[HSE12s] MnAsSe2S2 (space group P-1): theoretical band gap Eg = 0.0 eV
[HSE] Sr2SnO4 (space group P4_2/ncm, #138): cell parameter a = 5.783 Å, c-axis lattice parameter = 12.47 Å
[r²SCAN] CoAl (space group P213), (001) surface, 6.8 Å film (remark: doubtful): workfunction = 4.5 eV
[HSE] Fr2WOCl5 (space group I4mm, #107): density of states N(E) averaged over approximately EF ± 0.2 eV = 0.486 states/eV per atom
[PET-OMat-S (machine-learned potential)] Sc4PdAg3 (space group P4/mmm, #123) (remark: without LO-TO splitting): highest phonon wavenumber at q = 0 (without LO–TO splitting) = 222 1/cm
[r²SCAN] Co2AuSn (space group Pmmm, #47), In-for-Au substitution, +1% equibiaxial strain parallel to (100), a {110} plane of the underlying tetragonal lattice, In doping level 25%: density of states N(E) averaged over approximately EF ± 0.4 eV = 0.777 states/eV per atom, spin polarization near the Fermi level = -47.13 %, net magnetic moment of the simulation cell (spin only) = 8.906 μB, maximum local spin moment = 1.267 μB
[BEEF-vdW] SrAu3Zn2 (space group P6/mmm), Li substituting for Zn, 25% Li (remark: doubtful): density of states N(E) averaged over approximately EF ± 0.4 eV = 0.366 states/eV per atom
[r²SCAN] HfRu2Ge (space group Fm-3m, #225): cell volume per atom = 15 A^3/atom
[HISS] Sr2PdAg (space group Fm-3m), (110) surface, 5.3 Å film (remark: doubtful): density of states N(E) averaged over approximately EF ± 0.2 eV = 0.480 states/eV per atom
[GGA-PBEsol] Pd5Pt3Zn3 (space group Cm): density of states N(E) averaged over approximately EF ± 0.4 eV = 0.838 states/eV per atom, energy relative to the composition-weighted average of Pd8Zn3 and Pt8Zn3 in their C2/m forms = -2.699 meV per atom
[GGA-PBEsol] LaGe2NbO8 (space group I-4, #82), neutral Nb vacancy, 60-atom supercell, elemental reference states: formation energy = 13.7 eV
[HSE] CoCu2(001) surface (space group P2/m, #10), 12.3 Å thin film: theoretical band gap Eg = 0.0 eV
[HSE] Ca4Au5In (space group P4/mmm, #123), neutral Au-on-Ca antisite defect (14-fold site), calculated in a cell of 40 atoms: density of states N(E) averaged over approximately EF ± 0.4 eV = 0.431 states/eV per atom
[DFT-LDA] BaMnPF (space group P4/nmm, #129): density of states N(E) averaged over approximately EF ± 0.2 eV = 0.693 states/eV per atom, spin polarization near the Fermi level = 6.91 %, maximum local spin moment = 3.590 μB
[r2SCAN+D3(BJ)-ATM] CaIrO4(010) surface (space group P2_1/c, #14), 7.7 Å thin film (remark: doubtful: it includes the strain energy of another functional's geometry): specific surface energy = 0.9 J m⁻²
[r²SCAN] Au2Zn3 (space group Fdd2, #43): density of states N(E) averaged over approximately EF ± 0.2 eV = 0.241 states/eV per atom
[HSE] Mg2Zn3Al2, (010) film, about 10 Å thick (on the ordered crystal's own axes): density of states N(E) averaged over approximately EF ± 0.2 eV = 0.366 states/eV per atom
[DFT-LDA] Li2ZnGeS4 (space group Pc, #7), Bi-for-Ge substitution, 1-in-4 replacement: net magnetic moment of the simulation cell (spin only) = 1 μB, maximum local spin moment = 0.119 μB
[GGA-PBEsol] Ba5Mg (space group P4/mmm), (110) surface, 12.3 Å film: workfunction = 2.5 eV
[GGA-PBEsol] Co7Ga3 (space group C2/m), (010) surface, 8.1 Å film: net magnetic moment μ = 0.8 μB per atom
[GGA-PBEsol] CaPtGe (space group P31m), neutral Pt vacancy (next to 3 Ca and 6 Ge), 27-atom cell, from the pure elements: formation energy = 2.3 eV
[r²SCAN] ZnO (space group R3m, #160), neutral Zn vacancy (site 2 of 3), calculated in a cell of 24 atoms: net magnetic moment of the simulation cell (spin only) = 1.947 μB, maximum local spin moment = 0.395 μB
[MACE-MPA-0 (machine-learned potential)] BaTaSe3(10-10) surface (space group P6_3/mmc, #194), 18.4 Å thin film: specific surface energy = 0.2 J m⁻²
[HISS] K2PtSb2(100) surface (space group Cmcm, #63), 13.8 Å thin film: ionisation energy = 3.6 eV
[rev-vdW-DF2] GeSi6C (space group Pmm2, #25), neutral Si vacancy (site 4 of 6), 32-atom supercell, elemental reference states (remark: doubtful: it includes the strain energy of another functional's geometry): formation energy = 2.2 eV
[HISS+SOC] SrLaAuGe (space group F-43m), (110) surface, 5.3 Å film: theoretical band gap Eg = 0.6 eV
[HSE] Li5Sc3 (space group Cmmm): density of states N(E) averaged over approximately EF ± 0.4 eV = 0.866 states/eV per atom, modulus of rigidity (Hill average) = 10.44 GPa, Hill Young's modulus EH = 27.98 GPa, polycrystalline Poisson's ratio ν (Hill average) = 0.340, vL (polycrystal) = 5.115 km/s, polycrystalline transverse sound velocity = 2.521 km/s
[HSE] WNi2, film with its surfaces parallel to the (110) planes, thickness ≈ 11 Å, indexed as {111} in the underlying cubic cell, Co substituted for the outermost Ni: density of states N(E) averaged over approximately EF ± 0.2 eV = 0.464 states/eV per atom, spin polarization near the Fermi level = -19.77 %, maximum local spin moment = 1.778 μB
[DFT-LDA] CrSb3S8 (space group R-3m, #166) (remark: doubtful: it includes the strain energy of another functional's geometry): enthalpy of formation = -0.4 eV atom⁻¹
[MACE-MPA-0 (machine-learned potential)] Mg2In6Ga (space group Immm, #71) (remark: doubtful: the cell and its end members may not have kept one structure): energy relative to the composition-weighted average of Mg8Ga and In8Ga in their I4/mmm forms = -26.81 meV per atom
[SevenNet-l3i5+D3(BJ) (machine-learned potential)] CdSbI (space group P21/m) (remark: doubtful: it relaxed to a cell whose proportions differ from the given one's by over 8%): incompressibility = 16 GPa
[r²SCAN] CaTe3O8 (space group C2/c, #15): enthalpy of formation = -1.5 eV atom⁻¹